[DD-PBE0 on HSE06 geometries] MgO, Ti_Mg-N_O pair, charge 0, spin 1/2, about C4v symmetry, nucleus: Ti with 1 N at 1.89 Å and 5 O at 2.13 to 2.20 Å, part of the defect and with the most spin (remark: transition-metal guests' couplings missed their lab check; much of the isotropic part may be the PAW potential's error; the orbital term is left out, and may be large): ⁴⁷Ti isotropic hyperfine coupling constant = 51.0 MHz
[HSE06] 4H-SiC (P63mc), Mg_Si-B_Si pair, 4H polytype, charge +1, spin 1, on the quasi-cubic site of Si and the quasi-cubic site of Si, about C1 symmetry, nucleus: Si with 4 C at 1.87 to 1.90 Å, 1.87 Å from the atom with the most spin (remark: the isotropic part lacks core polarization): A_iso(²⁹Si) = 11.2 MHz, anisotropic HF interaction constant b for ²⁹Si (defined by A∥ = a + 2b) = -0.69 MHz
[r2SCAN on HSE06 geometries] C-type Y2O3, V_O-Ge_Y pair, charge 0, spin 1/2, on the Y site with 6 O at a mean 2.28 Å, about C1 symmetry, nucleus: Y with 5 O at 2.16 to 2.35 Å, 3.68 Å from the atom with the most spin (remark: this charge is never the stable one; the isotropic part lacks core polarization): isotropic hyperfine constant a of yttrium-89 = -11.5 MHz, anisotropic ⁸⁹Y hyperfine parameter b (A∥ = a + 2b) = -2.29 MHz
[PBEsol] bare Ru(0001), band of the antisymmetric Ru-O stretch of O bonded to three Ru (3 modes per cell) at the reacting site after the step RuO4 → RuO3* + O*, 1.0 nm² cell (remark: the product may have lower forms): average length of the stretching bonds = 1.972 Å
[HSE06 + one-dimensional multiphonon theory] C (Fd-3m), V_C-S_C pair, net magnetization 1 μB (q = -1), 0 μB (q = -2) (remark: other routes probably dominate; such values missed their lab check badly, and real capture can be far faster): direct nonradiative multiphonon electron capture cross section at T = 300 K, initial charge state -1 = 1.8e-20 cm², direct nonradiative multiphonon electron capture cross section at T = 150 K, initial charge state -1 = 1.7e-21 cm², direct nonradiative multiphonon electron capture cross section at T = 450 K, initial charge state -1 = 6.4e-20 cm², direct multiphonon electron capture coefficient at 300 K for the defect in charge state -1 = 3e-13 cm³/s, Ea of the electron capture cross section around 300 K, defect initially in charge state -1 = 0.08 eV
[HSE06] germanium vacancy close to the Ge(001)/GeO2 interface, d = 7.9 Å into Ge from interface 1, 4 bonded Ge neighbours (remark: one site in one model; one charge is only metastable; not converged with the cell's size; this method missed its lab check): E(-2/-3) − EV, with EV of amorphous GeO2 = 4.21 eV, (-2/-3) charge transition level below the CBM of amorphous GeO2 = 0.98 eV
[r2SCAN+rVV10] shorted capacitor of polar (Pca21) Hf0.5Zr0.5O2 (001) on Ti-ended TiN(111) and under Nb-ended NbN(111), 8 cation planes thick, ordered alloy, rock-salt TiN and rock-salt NbN strained to fit the film, abrupt single-domain model, polarization counted from cubic fluorite, polarized away from the top interface, at the interface that the polarization points toward (remark: not checked against measurements; an electrode reconstructed; the film became distorted at an interface; the film reconstructed here): 2D density of Zr(film)···Ti(electrode) close contacts = 13.9 per nm², shortest Zr(film)–Ti(electrode) distance = 2.88 Å, average Zr(film)–Ti(electrode) contact distance = 3.37 Å
[LAK on r2SCAN geometries] amorphous In-Zn oxide (In:Zn = 1:2), O atom (bonded to 4 Zn; 3.10 Å from the defect) at an O vacancy holding one H (charge +1; as H on metal; the missing O was bonded to 4 Zn; nearest metals Zn at 1.9 Å, Zn at 1.9 Å, Zn at 2.0 Å, Zn at 2.5 Å and Zn at 3.5 Å) (remark: such values missed their lab check; a learned potential made the glass; the sign means little, as η is near 1): electric quadrupole coupling constant C_Q of the O-17 nucleus = -1.87 MHz
[r2SCAN on HSE06 geometries] ZrHfO4 (Pc), Ti_Hf-La_Hf pair, polar orthorhombic phase, Hf and Zr in alternate (001) planes, charge 0, spin 1/2, about C1 symmetry, nucleus: O with 1 Hf at 2.13 Å, 1 Ti at 2.16 Å, 1 O at 2.23 Å and 1 Zr at 2.26 Å, with the most spin (remark: a lower, rearranged state exists): ¹⁷O NQCC = -8.48 MHz, atomic spin population (Voronoi partitioning) = 0.574 electrons
[RPBE on rescaled rev-vdW-DF2 geometries] O penetration into Ir(100), 1.7 O atoms per nm², from the lowest-energy adsorption site to the lowest-energy subsurface site at depth ≤ 2.15 Å (remark: the same calculation in rev-vdW-DF2 missed its lab check; the real surface reconstructs, unlike this one): Ea (overall, without ZPE) = 3.42 eV
[harmonic transition-state theory on rev-vdW-DF2] HfNBr2* + H* -> HfNBr* + HBr* on Hf/N-terminated HfN (100) (remark: this method missed its lab check on barriers; freeing the products takes more than this barrier; a much lower path may exist; the path's real top is probably higher; only an estimate, as no saddle converged; a reactant or product has no intact minimum): log10 of the site-normalized forward rate constant in s⁻¹ at unit coverages, 200 °C = -18.9, log10 of the site-normalized forward rate constant in s⁻¹ at unit coverages, 300 °C = -13.1, log10 of the site-normalized forward rate constant in s⁻¹ at unit coverages, 400 °C = -9.1
[PBEsol] adsorbate-free monoclinic HfO2(-111), band of the Hf-Cl stretch of Cl bonded to Hf (one mode per cell) at the reacting site after the step MoCl5 → MoCl4* + Cl*, 1.3 nm² supercell (remark: not checked against measurements; the product may have lower forms; less sure, as it couples to atoms that were held): surface-normal component of the infrared intensity per cell = 14 km/mol